{"compound": "K3TaO8", "space_group": "I-42m", "system": "-0.75% biaxial strain in the (001) plane", "method": "r²SCAN+D3(BJ)-ATM", "static dielectric constant κ": 9.5}
{"compound": "platinum(IV) selenide", "system": "2D form, +2.4% biaxial strain in its plane", "method": "r2SCAN", "E_strained − E_unstrained [meV per atom]": 13.89, "mean in-plane stress (σ_xx + σ_yy)/2 (negative in compression) [N/m]": 2.305}
{"compound": "TaW2MoN4", "space_group": "P3m1", "method": "PBEsol", "unit-cell edge length a [angstrom]": 2.968, "lattice parameter c [angstrom]": 12.49, "ρ_calc [g/cm^3]": 12.21, "mean NN distance [angstrom]": 1.973, "minimum distance from W to its nearest neighbors [angstrom]": 1.955, "maximum first-shell bond length around tungsten [angstrom]": 2.083}
{"compound": "chromic fluoride", "space_group": "R-3c", "method": "PBEsol", "largest local magnetic moment (spin contribution) [Bohr magnetons]": 2.718, "experimental value": "ordered moment = 3 μB (rhombohedral VF3 type, for Cr, neutron diffraction)"}
{"compound": "Mg2PtPb", "space_group": "P63/mmc", "method": "PBE", "average DOS within approximately ±0.2 eV of the Fermi level [states/eV per atom]": 0.198}
{"compound": "PtPdNi2", "space_group": "I4/mmm", "system": "on the lattice of CoPdNi2", "method": "PBE", "magnetization M [Bohr magnetons per atom]": 0.49}
{"compound": "cobalt monoaluminide", "space_group": "C2/m", "system": "-2% biaxial strain in the (010) plane", "method": "PBE", "magnetization M [Bohr magnetons per atom]": 0.15}
{"compound": "lead diphosphate", "space_group": "P21/c", "system": "+4.5% biaxial strain in the (001) plane", "method": "PBE", "electron band mass [m₀]": 0.90}